Simulation summary

crystal	system	theory	remark	result
clean GaP(110) surface	reaction P2(g) → P2* (adsorption of a growth species), 1.25 nm² cell	r2SCAN+rVV10	-	change in the cell's outward dipole (with the molecule adsorbed, from the slab before adsorption) -0.17 e Å
bare C(100) (2×1) diamond surface with symmetric, unbuckled dimers	etch step CHF3(g) → CF2 (near the surface, with no covalent bond to it) + F (on 1 C) + H (on 1 C) (CHF3 breaking its C-F bond), 1.01 nm² cell	r2SCAN+rVV10	r2SCAN+rVV10's magnetism here may be an artefact	change in the cell's outward dipole (with the products adsorbed, from the surface before the step) 0.08 e Å
α-quartz SiO2(0001) with 9.7 geminal silanols per nm²	etch step (*O)2SiF(OH) + HF(g) + HF(g) → (*O)2SiF2 + HF(g) + H2O(g) (HF replacing OH, with a second HF as the proton's relay), 1.44 nm² cell	r2SCAN+rVV10	-	change in the cell's outward dipole (after the step, with any gaseous product gone, from the surface before the step) -0.01 e Å
(2×1) phase of H-capped Si(001)	reaction Ga(CH3)3(g) + H* → Ga(CH3)2* + CH4(g) (exchange with a surface group; the two bonds swap partners) at a surface Ge atom next to Si, 2.36 nm² cell	r2SCAN+rVV10	-	change in the cell's outward dipole (at the transition state, from the surface before the step) 0.27 e Å; Hirshfeld charge of the reacting Ge atom (at the transition state) 0.00 e; Hirshfeld charge of the reacting H atom (at the transition state) 0.00 e; Hirshfeld charge of the reacting Ga atom (at the transition state) 0.37 e; Hirshfeld charge of the reacting C atom (at the transition state) -0.18 e; change in the cell's outward dipole (after the step, with any gaseous product gone, from the surface before the step) 0.23 e Å
bare monoclinic HfO2(-111)	reaction InMe2* → InMe* + Me* (further dissociation; following InMe3 → InMe2* + Me*; the grafted In is bonded to two O of the surface), 1.31 nm² cell	r2SCAN+rVV10	-	change in the cell's outward dipole (with the products adsorbed, from the surface before the step) 0.40 e Å
monolayer MoS2, with one top S in 16 missing	etch step SF4(g) → F (on 3 Mo) + SF3 (near the surface, with no covalent bond to it) (SF4 breaking its S-F bond), 1.40 nm² cell	r2SCAN+rVV10	the path was followed in a higher electronic state	change in the cell's outward dipole (with the products adsorbed, from the surface before the step) -0.39 e Å
AlN (000-1) surface, H-covered	reaction GaCl3(g) + H* → GaCl2* + HCl(g) (exchange with a surface group; the molecule's Cl atom bonds to the surface group's H atom, and the rest of the molecule stays on the surface) at a surface N atom, H on three top atoms in four, 1.00 nm² cell	r2SCAN+rVV10	-	change in the cell's outward dipole (after the step, with any gaseous product gone, from the surface before the step) -0.88 e Å
Ge(110) with a single hydrogen atom chemisorbed on each first-layer germanium atom	etch step (*Ge)(*GeH)2Ge(CH3) + HCl(g) → (*Ge)(*GeH)GeCl(CH3) + *GeH2 (HCl breaking the Ge-Ge chain bond), 1.36 nm² cell	r2SCAN+rVV10	-	change in the cell's outward dipole (at the transition state, from the surface before the step) -0.73 e Å; Hirshfeld charge of the reacting Cl atom (at the transition state) -0.40 e; Hirshfeld charge of the reacting H atom (at the transition state) -0.06 e; change in the cell's outward dipole (with the products adsorbed, from the surface before the step) -0.30 e Å
otherwise H-covered Si(001)-2×1	reaction In(CH3)3(g) → In(CH3)2* + CH3* (dissociative adsorption) at the two atoms of one dimer (bare Si and bare Si), 2.36 nm² cell	r2SCAN+rVV10	-	change in the cell's outward dipole (with the products adsorbed, from the surface before the step) 0.32 e Å